{"compound": "Pb₂ZrTiO₆", "space_group": "Pmm2, orthorhombic", "method": "DFT-PBEsol", "remark": "doubtful: it includes the strain energy of another functional's geometry", "formation energy [eV/atom]": -2.47}
{"compound": "ZrWAl₆", "space_group": "C2/m, monoclinic", "method": "DFT-r2SCAN", "remark": "doubtful: it includes the strain energy of another functional's geometry", "formation energy [eV/atom]": -0.34}
{"compound": "BaSrMnSnO₆", "space_group": "P3m1, trigonal", "method": "DFT-PBE", "formation energy [eV/atom]": -2.12}
{"compound": "SbNbSe4", "space_group": "Cmmm", "method": "PET-OMAD-S (machine-learned potential)", "formation energy [eV/atom]": -0.31}
{"compound": "Sn₄S₇Se", "space_group": "P3m1, trigonal", "method": "PET-MAD-S 1.6+D3(BJ) (machine-learned potential)", "formation energy [eV/atom]": -0.58}
{"compound": "CdMnSeTe", "space_group": "R3m, rhombohedral", "method": "DFT (LDA)", "remark": "not the ground state; doubtful: it includes the strain energy of another functional's geometry", "formation energy [eV/atom]": -0.07}
{"compound": "ZrAl₅C₆", "space_group": "C2/m, monoclinic", "method": "PW91", "formation energy [eV/atom]": 0.27}
{"compound": "BeCd₄Zn₃Se₈", "space_group": "Pm, monoclinic", "method": "MACE-MPA-0+D3(BJ) (machine-learned potential)", "formation energy [eV/atom]": -0.60}
{"compound": "LaIr₃Pb₂", "space_group": "P6/mmm, hexagonal", "method": "r2SCAN+rVV10", "formation energy [eV/atom]": -0.05}
{"compound": "Ge₂As₂STe₄", "space_group": "Cm, monoclinic", "method": "DFT-PBE", "formation energy [eV/atom]": -0.01}
{"compound": "rock-salt HfN", "space_group": "Fm-3m", "method": "TPSS", "formation energy [eV/atom]": -1.85, "experiment": "formation enthalpy -373.6 kJ/mol, or -1.936 eV/atom (298.15 K)"}
{"compound": "AuHgSn₈", "space_group": "C222, orthorhombic", "method": "DFT-r2SCAN", "remark": "doubtful: it includes the strain energy of another functional's geometry", "formation energy [eV/atom]": 0.11}